DFT results

According to RPBE, Sr2TiHfO6 (space group I4/m) (remark: doubtful) has a conduction-band effective mass of 0.84 m₀. According to PBEsol, the (11-20) surface plane of MoP (space group No. 187) (9.6 Å thick) has a work function Φ of 4.6 eV. According to PET-MAD-S 1.6 (machine-learned potential), Au at the Ge position (site 1 of 2) in SnGe2SeTe2 (space group No. 8) (sublattice concentration 1/8) has a substitution energy E_sub of 0.1 eV. At the PBE level, As substituting for C in 2H-SiC (space group P63mc) (under +1.5% of biaxial strain in the (0001) plane, 1 in 18) shows a substitution energy E_sub of 4.1 eV. At the vdW-DF-cx level, a sheet of WMoS3Se (space group Pm) (1 layer) (remark: doubtful) shows an ionization energy of 5.9 eV. At the SCAN level, the (110) surface of HgTe (space group F-43m) (7.1 Å film) shows an EA of 4.4 eV. Experimentally, HgTe (F-43m) has an electron affinity of 5.5 eV. According to PBEsol, the (010) surface plane of InGa3As4 (space group No. 8) (8.2 Å thick) has an average nearest-neighbor distance ⟨dNN⟩ of 2.463 Å, a slab thickness d between the centres of the outermost atoms of 6.841 Å and a shortest interatomic distance d_min of 2.420 Å. At the MACE-MPA-0 (machine-learned potential) level, SnGeSb2Te5 (space group Cm) shows an average volume per atom of 34 Å³ per atom.